- Fe1 Mn1 Ni3 Pt1 (Pmmm), 1 + 1 superlattice: GGA-PBEsol average nearest-neighbor distance around Mn (CN = 12) 2.535 angstrom